Compound & Space group & System & Functional & Remark & Result \\
\hline
m-HfO2 & - & nickel on the hafnium site, spin-1 center in the -2 charge state, symmetry close to C1 & r2SCAN on HSE06 geometries & - & net spin on all the Hf atoms 0.02 electrons; net spin on all the Ni atoms 1.71 electrons; net spin on all the O atoms 0.28 electrons \\
HfSiO4 & I4_1/amd, no. 141 & vacant hafnium site, q = +1, S = 1/2, approximately C1 symmetry & PBEsol on HSE06 geometries & the state is in doubt & net spin on all the Hf atoms -0.01 electrons; net spin on all the O atoms 1.02 electrons; net spin on all the Si atoms -0.01 electrons \\
ordered Hf0.5Zr0.5O2 & Pc, no. 7 & native oxygen interstitial, spin-1/2 center of approximate C1 symmetry in the +1 charge state, polar o-phase, Hf and Zr ordered on alternate (001) planes & PBEsol on HSE06 geometries & this charge is never the stable one & net spin on all the Hf atoms 0.00 electrons; net spin on all the O atoms 1.00 electrons; net spin on all the Zr atoms 0.00 electrons \\